ωB97X-D3(BJ) run on gaseous MoCl4I⁻, triplet, anion of: tetrachloroiodomolybdenum finished: highest Hirshfeld spin population on one Cl atom = 0.11, Hirshfeld spin population on the I atom = 0.09
ωB97X-D3(BJ) run on gaseous HfCl4(NCMe)⁻, doublet, anion of: (acetonitrile)tetrachlorohafnium finished: highest Hirshfeld spin population on one Cl atom = 0.02, Hirshfeld spin population on the acetonitrile ligand = 0.82
ωB97X-D3(BJ) run on gaseous TiCl3(OAc)⁻, doublet, anion of: (acetato)trichlorotitanium finished: highest Hirshfeld spin population on one Cl atom = 0.03, Hirshfeld spin population on the acetato ligand = 0.03
ωB97X-D3(BJ) run on gaseous SnCl4(NH3)⁺, doublet, cation of: amminetetrachlorotin finished: highest Hirshfeld spin population on one Cl atom = 0.65, Hirshfeld spin population on the ammine ligand = 0.00
ωB97X-D3(BJ) run on gaseous SiCl3(NHtBu)⁻, doublet, anion of: (tert-butylamino)trichlorosilane finished: highest Hirshfeld spin population on one Cl atom = 0.18, Hirshfeld spin population on the tert-butylamido ligand = 0.04
ωB97X-D3(BJ) run on gaseous TaCl3(NEtMe), name: trichloro(ethylmethylamido)tantalum finished: highest Hirshfeld spin population on one Cl atom = 0.06, Hirshfeld spin population on the ethylmethylamido ligand = 0.05
ωB97X-D3(BJ) run on gaseous YCl3(NH3)⁺, doublet, cation of: amminetrichloroyttrium finished: highest Hirshfeld spin population on one Cl atom = 0.50, Hirshfeld spin population on the ammine ligand = 0.00
ωB97X-D3(BJ) run on gaseous RuCl3(NH2)⁺, doublet, cation of: amidotrichlororuthenium finished: highest Hirshfeld spin population on one Cl atom = 0.15, Hirshfeld spin population on the amido ligand = 0.11
ωB97X-D3(BJ) run on gaseous WCl4(NH2), name: amidotetrachlorotungsten finished: highest Hirshfeld spin population on one Cl atom = 0.08, Hirshfeld spin population on the amido ligand = 0.03
ωB97X-D3(BJ) run on gaseous SnCl2(NHMe2)⁻, doublet, anion of: dichloro(dimethylamine)tin finished: highest Hirshfeld spin population on one Cl atom = 0.05, Hirshfeld spin population on the dimethylamine ligand = 0.07
ωB97X-D3(BJ) run on gaseous HfCl4(PH3)⁺, doublet, cation of: tetrachloro(phosphine)hafnium finished: highest Hirshfeld spin population on one Cl atom = 0.11, Hirshfeld spin population on the phosphine ligand = 0.64
ωB97X-D3(BJ) run on gaseous SiCl2(NiPr2), name: dichloro(diisopropylamido)silicon finished: highest Hirshfeld spin population on one Cl atom = 0.12, Hirshfeld spin population on the diisopropylamido ligand = 0.17